Simulation summary

When a neutral Ni vacancy (site 1 of 2) in CoNi3Si8 (space group Pmmm) (24-atom cell, from the pure elements) is calculated with DFT (r2SCAN), the E_f is 2.75 eV.
When the (001) surface plane of tantalum disilicide (space group I4/mmm, No. 139) (d_slab = 4.1 Å) is calculated with DFT-PBEsol, the average nearest-neighbor distance is 2.507 Å, the film thickness measured between the outermost atomic centers is 2.455 Å and the closest atom–atom distance is 2.455 Å.
We ran DFT-PBEsol on the Ag_Au defect (site 1 of 3) in AuCuSn2 (space group R3, No. 146) (substitution level 1/6) and found that its DOS within ~0.4 eV of EF is 0.339 states/eV per atom.
When the (110) surface plane of ferrite (elemental iron) (d_slab = 8.0 Å) is calculated with DFT-PBEsol, the DOS within ~0.2 eV of EF is 1.196 states/eV per atom, the spin polarization near the Fermi level is 3.48 % and the largest local spin magnetic moment μ_spin is 2.563 μ_B.
We ran DFT (r2SCAN) on the (10-10) surface plane of 6H-zinc monosulfide (d_slab = 7.8 Å) and found that its conduction band minimum below the vacuum level is 3.89 eV. Experimentally, ZnS (phase not stated) has an electron affinity of 4 eV.
When ordered SrAl0.5In1.5S4 (space group Pm, No. 6) is calculated with PET-OMat-S+D3(BJ) (machine-learned potential), the cell volume per atom is 24.8 Å3/atom.
When the (11-20) surface of CdHg2S3 (space group P3m1) (8.3 Å film) is calculated with DFT-PBEsol, the surface energy is 0.28 J m⁻².
We ran PET-OMat-S (machine-learned potential) on the (010) surface of TiSi (space group Cmmm) (4.2 Å film) and found that its surface energy is 1.02 J m⁻².
We ran DFT-PBEsol on the S_Sb defect (next to 3 Al and 1 In) in ordered In0.5Al0.5Sb (space group R3m, No. 160) (substitution level 1/14) and found that its lattice constant a is 4.453 Å, its c-axis length is 21.95 Å, its average bond length at the dopant site (4 nearest neighbors) is 2.577 Å and its per-atom volume change ΔV/V0 is -1.406 %.
We ran PBE+D2 on the (11-20) surface plane of Al3NP2 (space group P3m1, No. 156) (d_slab = 7.2 Å) (remark: doubtful: it includes the strain energy of another functional's geometry) and found that its surface energy is 0.74 J m⁻².
We ran PBE0 on the (100) surface of TiO2-II (space group Pbcn) (6.8 Å film) and found that its conduction band minimum below the vacuum level is 4.43 eV. Experimentally, TiO2 (phase not stated) has an electron affinity of 4 eV.
When VSeTe (space group P-3m1, No. 164) is calculated with PBE+D3(BJ), the lattice constant a is 3.413 Å, the c-axis length is 12.89 Å, the mass per unit volume is 6.574 g/cm³, the average nearest-neighbor distance is 2.548 Å and the average spacing between adjacent layers is 6.447 Å.
We ran DFT-PBE on a neutral Si vacancy (site 2 of 13) in GeSi13 (space group R3m) (42-atom cell, Si-rich) and found that its E_f is 3.47 eV.
When Si6ON7 (space group Pm, No. 6) (well-separated dopants) is calculated with PET-OMat-S+D3(BJ) (machine-learned potential), the defect pairing energy (negative when pairing is favourable) is 1.679 eV.
When the neutral O_i defect in ordered Sc0.5Al0.5N (space group P3m1, No. 156) (vs. pure elements, 36 atoms/cell) is calculated with DFT (r2SCAN) (remark: doubtful: it includes the strain energy of another functional's geometry), the E_f is -0.66 eV.
We ran PET-OMat-S+D3(BJ) (machine-learned potential) on the Pb_Al defect (site 3 of 3) in ordered Ga0.5Al0.5As (space group P3m1, No. 156) (substitution level 1/12) and found that its substitution energy E_sub is 1.79 eV.